Computed values

1. Ag11V12O36 [Cm]: r2SCAN energy above the lowest-energy combination of other phases 9 meV/atom, E_coh 5.09 eV per atom
2. CdAl [P63/mmc]: r2SCAN+rVV10 energy above the lowest-energy combination of other phases 68 meV/atom, electronic DOS g(EF) 0.30 per eV per atom
3. Ca2BN2H [Pnma]: r2SCAN energy above the lowest-energy combination of other phases 23 meV/atom
4. Zr14O3N13 [Pm]: PBEsol energy above the lowest-energy combination of other phases 65 meV/atom, electronic DOS g(EF) 0.17 per eV per atom
5. AgGa5Se8 [P1]: r2SCAN+rVV10 energy above the lowest-energy combination of other phases 7 meV/atom
6. Zr3Ru12AlC4 [P4/mmm]: HSE06 energy above the lowest-energy combination of other phases 22 meV/atom
7. LaAsS [Pnma]: r2SCAN+rVV10 energy above the lowest-energy combination of other phases -103 meV/atom
8. Li2Ba2SrCaSi2N6 [Cc]: r2SCAN energy above the lowest-energy combination of other phases 23 meV/atom
9. TaVO5 [P21/c]: r2SCAN+U+rVV10 energy above the lowest-energy combination of other phases 37 meV/atom
10. Ta3RhGe2C [Fd-3m]: r2SCAN energy above the lowest-energy combination of other phases 13 meV/atom, electronic DOS g(EF) 0.41 per eV per atom
11. LiAs3O8 [C2/c]: r2SCAN+rVV10 energy above the lowest-energy combination of other phases 35 meV/atom
12. Na4GaVN4 [I222]: r2SCAN energy above the lowest-energy combination of other phases 7 meV/atom
13. Sc7GaN7 [P4/mmm]: r2SCAN energy above the lowest-energy combination of other phases 93 meV/atom, electronic DOS g(EF) 0.13 per eV per atom
14. LaMgZnTaO6 [P42/n]: r2SCAN energy above the lowest-energy combination of other phases 35 meV/atom
15. LiY7Cu16O32 [P1]: HSE06 energy above the lowest-energy combination of other phases 48 meV/atom
16. Mg32TeSe25S6 [P-6m2]: r2SCAN energy above the lowest-energy combination of other phases 40 meV/atom